crystal  symmetry  system  method  result
CuAu-ordered Ga2AsP  P-4m2  -3% biaxial strain in the (001) plane  PBE+D3(BJ)  CBM effective mass 0.35 m_0
Ga2AlN3  P3m1  +0.5% equibiaxial strain in (0001)  PBE  εzz (z normal to the (0001) plane) -0.240 %